## Mg$_2$Pb$_3$S$_3$Se$_2$ (space group R$\bar{3}$m, no. 166)
PBEsol results
orientationally averaged effective hole mass (harmonic average): 0.230 m₀
G$_{Hill}$: 31.65 GPa
Young's modulus E in the Hill approximation: 81.30 GPa
second-order elastic constant C$_{11}$: 97.09 GPa
second-order elastic constant C$_{12}$: 40.53 GPa

## Zr$_2$Ni$_2$InSb (space group I$\bar{4}$2d, no. 122)
HSEsol results
remark: doubtful
orientationally averaged effective hole mass (harmonic average): 0.576 m₀

## Zn$_2$SiGeP$_3$Sb (space group P1, no. 1)
optPBE-vdW results
orientationally averaged effective hole mass (harmonic average): 0.175 m₀

## CuAg$_3$Bi$_2$O$_6$ (space group Pc, no. 7)
AM05 results
remark: doubtful
orientationally averaged effective hole mass (harmonic average): 1.825 m₀

## Ba$_5$SrS$_4$O$_2$ (space group C2/m, no. 12)
r²SCAN results
orientationally averaged effective hole mass (harmonic average): 0.702 m₀

## In$_6$TeS$_2$Se$_3$ (space group Cm, no. 8)
LDA results
remark: doubtful: the gap is so narrow that the bands may be inverted
orientationally averaged effective hole mass (harmonic average): 0.113 m₀

## Ta$_2$VO$_6$ (space group C2/m, no. 12)
r²SCAN results
remark: doubtful
orientationally averaged effective hole mass (harmonic average): 6.351 m₀

## Ca$_2$AgGaSe$_4$ (space group I$\bar{4}$2m, no. 121)
optB88-vdW results
orientationally averaged effective hole mass (harmonic average): 2.129 m₀

## Rb2ZrCl4Br2 (space group C2/m)
HSEsol results
remark: doubtful
orientationally averaged effective hole mass (harmonic average): 2.795 m₀

## boron monoselenide (BSe) (space group R3m, no. 160), nanosheet, 1-layer
r²SCAN+D3(BJ) results
orientationally averaged effective hole mass (harmonic average): 0.213 m₀

## Sb$_4$O$_2$S$_2$TeSe (space group Cm, no. 8)
MS-B86bl results
remark: doubtful
orientationally averaged effective hole mass (harmonic average): 0.356 m₀

## Al4GaN3As2 (space group P1)
PBEsol results
remark: doubtful
orientationally averaged effective hole mass (harmonic average): 1.458 m₀

## La$_2$PbI$_2$ (space group P$\bar{3}$m1, no. 164)
r²SCAN+rVV10 results
orientationally averaged effective hole mass (harmonic average): 0.692 m₀

## ZnCdGe2P2As2 (space group C2)
mTASK results
orientationally averaged effective hole mass (harmonic average): 0.189 m₀

## Zn$_5$HgS$_6$ (space group P1, no. 1)
r²SCAN+D3(BJ) results
orientationally averaged effective hole mass (harmonic average): 0.494 m₀
G$_{Hill}$: 37.46 GPa
Young's modulus E in the Hill approximation: 97.61 GPa
maximum zone-centre phonon frequency ω$_{max}$ of the modelled cell: 360.6 cm^-1
Poisson's ratio (Voigt–Reuss–Hill average): 0.303
longitudinal sound velocity v$_l$ (polycrystalline): 4.933 km s⁻¹

## LaAlTaNbO$_8$ (space group P2, no. 3)
SCAN results
remark: doubtful
orientationally averaged effective hole mass (harmonic average): 1.313 m₀

## Ge$_2$PN$_3$ (space group P2$_1$, no. 4)
r²SCAN results
orientationally averaged effective hole mass (harmonic average): 0.565 m₀

## KNa3Nb4O12 (space group Im-3m)
r²SCAN results
remark: doubtful
orientationally averaged effective hole mass (harmonic average): 1.556 m₀

## Sn$_3$GeS$_4$Se$_4$ (space group P222, no. 16)
rVV10 results
orientationally averaged effective hole mass (harmonic average): 2.207 m₀
maximum zone-centre phonon frequency ω$_{max}$ of the modelled cell: 359.9 cm^-1
mixing enthalpy with respect to Pccm SnSSe and Pccm GeSSe: 6.180 meV/atom

## Hf$_5$S$_7$Se$_3$ (space group Cm, no. 8), nanosheet, 2 layers thick
r²SCAN+D3(BJ) results
orientationally averaged effective hole mass (harmonic average): 0.253 m₀

## Al2B3P4As (space group R3m)
PBEsol results
remark: doubtful: the gap is so narrow that the bands may be inverted
orientationally averaged effective hole mass (harmonic average): 0.398 m₀

## Mg4Zn2Cd2TeSSe6 (space group Cm)
WC results
orientationally averaged effective hole mass (harmonic average): 0.792 m₀

## Al4B2N2AsP3 (space group P1)
r²SCAN results
orientationally averaged effective hole mass (harmonic average): 0.403 m₀
mixing enthalpy with respect to Cm Al$_2$BNP$_2$ and Cm Al$_2$BNAs$_2$: -1.457 meV/atom

## SrSn$_2$O$_3$ (space group Cmcm, no. 63)
HSE06 results
orientationally averaged effective hole mass (harmonic average): 0.262 m₀